Nb₂IrZn (space group P4/mmm, No. 123) by DFT (PBEsol) → ρ0λ averaged over transport directions 7.599 10⁻¹⁶ Ω m², ρλ figure of merit for basal-plane transport 6.072 10⁻¹⁶ Ω m², (ρλ)_c 15.29 10⁻¹⁶ Ω m², polycrystalline Poisson's ratio ν (Hill average) 0.299, polycrystalline longitudinal sound velocity 5.225 km s⁻¹, polycrystalline shear wave velocity 2.796 km s⁻¹
TaGa₂Al (space group I4/mmm, No. 139) by DFT (PBEsol) → ρ0λ averaged over transport directions 39.81 10⁻¹⁶ Ω m², ρλ figure of merit for basal-plane transport 52.50 10⁻¹⁶ Ω m², (ρλ)_c 26.84 10⁻¹⁶ Ω m², polycrystalline Poisson's ratio ν (Hill average) 0.217, polycrystalline longitudinal sound velocity 5.335 km s⁻¹, polycrystalline shear wave velocity 3.206 km s⁻¹
Ba₂ZnIn (space group P4/mmm, No. 123) by DFT (PBEsol) → ρ0λ averaged over transport directions 20.88 10⁻¹⁶ Ω m², ρλ figure of merit for basal-plane transport 26.84 10⁻¹⁶ Ω m², (ρλ)_c 14.46 10⁻¹⁶ Ω m², polycrystalline Poisson's ratio ν (Hill average) 0.233, polycrystalline longitudinal sound velocity 2.925 km s⁻¹, polycrystalline shear wave velocity 1.726 km s⁻¹
NiCu₂Al (space group P4/mmm, No. 123) by DFT (PBEsol) → ρ0λ averaged over transport directions 7.620 10⁻¹⁶ Ω m², ρλ figure of merit for basal-plane transport 7.435 10⁻¹⁶ Ω m², (ρλ)_c 8.019 10⁻¹⁶ Ω m², polycrystalline Poisson's ratio ν (Hill average) 0.328
ScAu₂Zn (space group P4/mmm, No. 123) by DFT (PBEsol) → ρ0λ averaged over transport directions 10.50 10⁻¹⁶ Ω m², ρλ figure of merit for basal-plane transport 10.61 10⁻¹⁶ Ω m², (ρλ)_c 10.29 10⁻¹⁶ Ω m², polycrystalline Poisson's ratio ν (Hill average) 0.382, polycrystalline longitudinal sound velocity 3.690 km s⁻¹, polycrystalline shear wave velocity 1.613 km s⁻¹
CaYTeSe (space group R3m, No. 160) by DFT (PBEsol) → ρ0λ averaged over transport directions 20.28 10⁻¹⁶ Ω m², ρλ figure of merit for basal-plane transport 17.43 10⁻¹⁶ Ω m², (ρλ)_c 30.13 10⁻¹⁶ Ω m², polycrystalline Poisson's ratio ν (Hill average) 0.252, polycrystalline longitudinal sound velocity 4.503 km s⁻¹, polycrystalline shear wave velocity 2.592 km s⁻¹
La2PtAg (space group P4/mmm) by DFT (PBEsol) → ρ0λ averaged over transport directions 9.006 10⁻¹⁶ Ω m², ρλ figure of merit for basal-plane transport 8.229 10⁻¹⁶ Ω m², (ρλ)_c 11.11 10⁻¹⁶ Ω m², polycrystalline Poisson's ratio ν (Hill average) 0.419, polycrystalline longitudinal sound velocity 3.048 km s⁻¹, polycrystalline shear wave velocity 1.137 km s⁻¹
Zr₂TiNi (space group P4mm, No. 99) by DFT (PBEsol) → ρ0λ averaged over transport directions 12.10 10⁻¹⁶ Ω m², ρλ figure of merit for basal-plane transport 11.14 10⁻¹⁶ Ω m², (ρλ)_c 14.62 10⁻¹⁶ Ω m², polycrystalline Poisson's ratio ν (Hill average) 0.347, polycrystalline longitudinal sound velocity 5.125 km s⁻¹, polycrystalline shear wave velocity 2.481 km s⁻¹
VRhGa (space group I4mm, No. 107) by DFT (PBEsol) → ρ0λ averaged over transport directions 11.32 10⁻¹⁶ Ω m², ρλ figure of merit for basal-plane transport 14.77 10⁻¹⁶ Ω m², (ρλ)_c 7.721 10⁻¹⁶ Ω m², polycrystalline Poisson's ratio ν (Hill average) 0.331, polycrystalline longitudinal sound velocity 5.769 km s⁻¹, polycrystalline shear wave velocity 2.899 km s⁻¹
PtAgCu₂ (space group P4mm, No. 99) by DFT (PBEsol) → ρ0λ averaged over transport directions 9.057 10⁻¹⁶ Ω m², ρλ figure of merit for basal-plane transport 8.319 10⁻¹⁶ Ω m², (ρλ)_c 11.01 10⁻¹⁶ Ω m², polycrystalline Poisson's ratio ν (Hill average) 0.371, polycrystalline longitudinal sound velocity 4.296 km s⁻¹, polycrystalline shear wave velocity 1.947 km s⁻¹
Sc₂GeS (space group R3̄m, No. 166) by DFT (PBEsol) → ρ0λ averaged over transport directions 26.17 10⁻¹⁶ Ω m², ρλ figure of merit for basal-plane transport 22.22 10⁻¹⁶ Ω m², (ρλ)_c 40.62 10⁻¹⁶ Ω m², polycrystalline Poisson's ratio ν (Hill average) 0.298, polycrystalline longitudinal sound velocity 5.800 km s⁻¹, polycrystalline shear wave velocity 3.112 km s⁻¹
CaAu₂Si (space group R3̄m, No. 166) by DFT (PBEsol) → ρ0λ averaged over transport directions 11.47 10⁻¹⁶ Ω m², ρλ figure of merit for basal-plane transport 8.416 10⁻¹⁶ Ω m², (ρλ)_c 41.80 10⁻¹⁶ Ω m², polycrystalline Poisson's ratio ν (Hill average) 0.325, polycrystalline longitudinal sound velocity 3.473 km s⁻¹, polycrystalline shear wave velocity 1.767 km s⁻¹
ZnYPd₂ (space group P4/mmm, No. 123) by DFT (PBEsol) → ρ0λ averaged over transport directions 12.63 10⁻¹⁶ Ω m², ρλ figure of merit for basal-plane transport 12.89 10⁻¹⁶ Ω m², (ρλ)_c 12.13 10⁻¹⁶ Ω m², polycrystalline Poisson's ratio ν (Hill average) 0.380, polycrystalline longitudinal sound velocity 4.266 km s⁻¹, polycrystalline shear wave velocity 1.879 km s⁻¹
Au₂NiIn (space group I4̄m2, No. 119), on the lattice of Au2AgIn by DFT (PBEsol) → ρ0λ averaged over transport directions 11.23 10⁻¹⁶ Ω m², ρλ figure of merit for basal-plane transport 13.61 10⁻¹⁶ Ω m², (ρλ)_c 8.313 10⁻¹⁶ Ω m²
MgZr₂Al (space group P4/mmm, No. 123) by DFT (PBEsol) → ρ0λ averaged over transport directions 11.19 10⁻¹⁶ Ω m², ρλ figure of merit for basal-plane transport 9.577 10⁻¹⁶ Ω m², (ρλ)_c 16.86 10⁻¹⁶ Ω m², polycrystalline Poisson's ratio ν (Hill average) 0.286, polycrystalline longitudinal sound velocity 5.541 km s⁻¹, polycrystalline shear wave velocity 3.034 km s⁻¹
TaMoC₂ (space group R3m, No. 160) by DFT (PBEsol) → ρ0λ averaged over transport directions 10.39 10⁻¹⁶ Ω m², ρλ figure of merit for basal-plane transport 12.72 10⁻¹⁶ Ω m², (ρλ)_c 7.606 10⁻¹⁶ Ω m², polycrystalline Poisson's ratio ν (Hill average) 0.259, polycrystalline longitudinal sound velocity 7.224 km s⁻¹, polycrystalline shear wave velocity 4.121 km s⁻¹